Al2 Cu1 I1 Se3 (Cm, No. 8) | rev-vdW-DF2 | m$_h$* (harmonic average over directions) 1.002 m₀